{"formula": "PbBiS2F", "sg": "No. 129", "xc": "r²SCAN+rVV10", "electron mass (in the ab plane) [m_e]": 0.20, "electron mass (along c) [m_e]": 28}
{"formula": "BaAg2Al2", "sg": "No. 139", "xc": "DFT (r2SCAN)", "remark": "metallic, and in good metals electrons carry most of the heat", "bulk over shear modulus": 2.46, "longitudinal sound speed [km/s]": 3.66, "transverse sound speed [km/s]": 1.88, "mean sound speed [km/s]": 2.11, "Debye temperature [K]": 217, "minimum lattice thermal conductivity [W/(m K)]": 0.50}
{"formula": "La5Sc4In4", "sg": "No. 87", "xc": "DFT (r2SCAN)", "mean Bader charge (La) [e]": 1.07, "mean Bader charge (Sc) [e]": 0.96, "mean Bader charge (In) [e]": -2.23}
{"formula": "Ca2PtIn6", "sg": "No. 164", "xc": "DFT (r2SCAN)", "absorption of a small sphere in water (400 to 700 nm) [μm²/μm³]": 18, "absorption of a small sphere in water (700 to 1350 nm) [μm²/μm³]": 3.3}
{"formula": "FeCo3", "sg": "Imma", "xc": "DFT (r2SCAN)", "plasma frequency [eV]": 6.87, "rms Fermi velocity [×10⁵ m/s]": 5.61, "resistivity times mean free path [×10⁻¹⁶ Ω m²]": 7.56, "lowest plasma frequency [eV]": 6.33, "highest plasma frequency [eV]": 7.14, "resistivity times mean free path along best axis [×10⁻¹⁶ Ω m²]": 6.34}
{"formula": "YbGa", "sg": "No. 221", "xc": "DFT (r2SCAN)", "states at the Fermi level per eV per atom of its element (Yb 5d)": 0.42, "states at the Fermi level per eV per atom of its element (Yb 4f)": 0.77, "states at the Fermi level per eV per atom of its element (Ga 4s)": 0.023, "states at the Fermi level per eV per atom of its element (Ga 4p)": 0.40}
{"formula": "Sn3(P2O7)2", "sg": "No. 2", "xc": "r²SCAN+rVV10 shifted to the HSE06 gap", "refractive index at long wavelengths": 1.69, "electronic permittivity": 2.86, "refractive index at 589 nm": 1.72, "birefringence at long wavelengths": 0.053, "birefringence at 589 nm": 0.060, "Abbe number": 38}
{"formula": "Rb3Ge2Cl7", "sg": "I4/mmm", "xc": "DFT (r2SCAN)", "r2SCAN gap without the coupling [eV]": 1.29}
{"formula": "La3Ni3Ge2", "sg": "Cmcm", "xc": "DFT (r2SCAN)", "colour CIELAB (L*)": 76, "colour CIELAB (a*)": 2, "colour CIELAB (b*)": 4, "colour CIELAB (C*)": 4}
{"formula": "Nd2Ir3Ge5", "sg": "No. 72", "xc": "DFT (r2SCAN)", "remark": "metallic, and in good metals electrons carry most of the heat", "bulk over shear modulus": 2.25, "longitudinal sound speed [km/s]": 4.62, "transverse sound speed [km/s]": 2.44, "mean sound speed [km/s]": 2.73, "Debye temperature [K]": 307, "minimum lattice thermal conductivity [W/(m K)]": 0.76}
{"formula": "C4H8K2N4NiO10", "sg": "No. 14", "xc": "r²SCAN+U+rVV10", "elastic constant (C46) [GPa]": -4.7}
{"formula": "MnFeSi2", "sg": "Fm-3m", "xc": "DFT (r2SCAN)", "remark": "metallic, and in good metals electrons carry most of the heat", "bulk over shear modulus": 1.94, "longitudinal sound speed [km/s]": 8.12, "transverse sound speed [km/s]": 4.48, "mean sound speed [km/s]": 5.00, "Debye temperature [K]": 683, "minimum lattice thermal conductivity [W/(m K)]": 2.0}
{"formula": "CaIrSn", "sg": "No. 62", "xc": "DFT (r2SCAN)", "states at the Fermi level per eV per atom of its element (Ca 3d)": 0.29, "states at the Fermi level per eV per atom of its element (Ir 5d)": 0.55, "states at the Fermi level per eV per atom of its element (Sn 5s)": 0.040, "states at the Fermi level per eV per atom of its element (Sn 5p)": 0.53}
{"formula": "CaScAgAu", "sg": "No. 99", "xc": "DFT (r2SCAN)", "interband ε2 (3 eV)": 5.9, "interband ε2 (5 eV)": 4.7}
{"formula": "Na3SnCl6", "sg": "No. 146", "xc": "hybrid DFT (HSE06)", "sizes of the largest moments within atomic spheres (Sn) [μB]": 0.27}
{"formula": "Fe5Ge", "sg": "P-3m1", "xc": "DFT (r2SCAN)", "electrons per atom (filled shells, Fe 3d)": 6.8, "band centre from the Fermi level (filled shells, Fe 3d) [eV]": -2.65, "electrons per atom (filled shells, Ge 4s)": 1.5, "band centre from the Fermi level (filled shells, Ge 4s) [eV]": -10.08, "electrons per atom (filled shells, Ge 4p)": 3.4, "band centre from the Fermi level (filled shells, Ge 4p) [eV]": -4.67}
{"formula": "Zr3Au4Zn4", "sg": "Immm", "xc": "DFT (r2SCAN)", "plasma frequency [eV]": 4.58, "rms Fermi velocity [×10⁵ m/s]": 5.49, "resistivity times mean free path [×10⁻¹⁶ Ω m²]": 13.3, "lowest plasma frequency [eV]": 2.09, "highest plasma frequency [eV]": 6.64, "resistivity times mean free path along best axis [×10⁻¹⁶ Ω m²]": 6.47}
{"formula": "Sr2Pt", "sg": "No. 58", "xc": "DFT (r2SCAN)", "states at the Fermi level per eV per atom of its element (Sr 4d)": 0.23, "states at the Fermi level per eV per atom of its element (Pt 5d)": 0.036}
{"formula": "NdRuSi", "sg": "No. 129", "xc": "DFT (r2SCAN)", "unscreened plasma energy of free electrons [eV]": 3.50, "least unscreened plasma energy over polarisations [eV]": 3.27, "lowest plasmon [eV]": 7.93, "sunlight absorbed by an opaque piece [%]": 50, "daylight through a 10 nm film [%]": 26, "width of hyperbolic range [eV]": 0.00}
{"formula": "Ni6ZnGa", "sg": "No. 123", "xc": "DFT (r2SCAN)", "electrons per atom (filled shells, Ni 3d)": 8.9, "band centre from the Fermi level (filled shells, Ni 3d) [eV]": -1.90, "electrons per atom (filled shells, Zn 3d)": 10, "band centre from the Fermi level (filled shells, Zn 3d) [eV]": -7.21, "electrons per atom (filled shells, Ga 4s)": 1.3, "band centre from the Fermi level (filled shells, Ga 4s) [eV]": -7.56}
{"formula": "Ca2MgPd2", "sg": "No. 15", "xc": "DFT (r2SCAN)", "nearest neighbours (Mg–Pd) [Å]": 2.64, "nearest neighbours (Ca–Pd) [Å]": 3.08}
{"formula": "TiZn16", "sg": "No. 63", "xc": "DFT (r2SCAN)", "interband ε2 (0.5 eV)": 84, "interband ε2 (0.75 eV)": 68, "interband ε2 (1 eV)": 71, "interband ε2 (1.25 eV)": 57, "interband ε2 (1.5 eV)": 51, "interband ε2 (2 eV)": 41}
{"formula": "LaY3Se4", "sg": "No. 194", "xc": "r²SCAN+rVV10", "mean Bader basin volume (La) [Å³]": 25.5, "mean Bader basin volume (Y) [Å³]": 16.0, "mean Bader basin volume (Se) [Å³]": 31.1}
{"formula": "Rb4Ac3InO8", "sg": "R-3m", "xc": "DFT (r2SCAN)", "electron density of states mass [m_e]": 0.34, "effective density of conduction states at 300 K [per cm³]": 5e+18, "distance to the next conduction band [eV]": 1.45, "hole mass [m_e]": 1.6, "hole density of states mass [m_e]": 2.6, "effective density of valence states at 300 K [per cm³]": 1e+20}
{"formula": "MgRh3B", "sg": "No. 44", "xc": "DFT (r2SCAN)", "magnetic moment [μB/atom]": 0.09}
{"formula": "Ba2Pt3InSn4", "sg": "No. 115", "xc": "DFT (r2SCAN)", "mean Bader basin volume (Ba) [Å³]": 26.1, "mean Bader basin volume (Pt) [Å³]": 28.1, "mean Bader basin volume (In) [Å³]": 23.5, "mean Bader basin volume (Sn) [Å³]": 23.2}
{"formula": "C12H6Cl4", "sg": "No. 15", "xc": "r²SCAN+rVV10", "electron mass (along c) [m_e]": 0.95, "electron mass (along b) [m_e]": 1.8}
{"formula": "lithium ditungstate (Li2W2O7)", "sg": "No. 2", "xc": "DFT (r2SCAN)", "bulk modulus [GPa]": 64}
{"formula": "TiAgZn4", "sg": "No. 191", "xc": "DFT (r2SCAN)", "remark": "metallic, and in good metals electrons carry most of the heat", "bulk over shear modulus": 2.09, "longitudinal sound speed [km/s]": 4.68, "transverse sound speed [km/s]": 2.53, "mean sound speed [km/s]": 2.82, "Debye temperature [K]": 340, "minimum lattice thermal conductivity [W/(m K)]": 0.89}
{"formula": "C21H15ClO", "sg": "No. 9", "xc": "r²SCAN+rVV10", "volume [Å³/atom]": 9.9}
{"formula": "TiGe2F8", "sg": "No. 12", "xc": "r²SCAN+U+rVV10", "electrons per atom (filled shells, F 2p)": 5.5, "band centre from the valence band top (filled shells, F 2p) [eV]": -3.90}
{"formula": "Tl2P2S6", "sg": "No. 71", "xc": "DFT (r2SCAN)", "field gradient Vzz (Tl) [×10²¹ V/m²]": 1.01, "field gradient's asymmetry (Tl)": 0.36, "field gradient Vzz (P) [×10²¹ V/m²]": -4.62, "field gradient's asymmetry (P)": 0.53}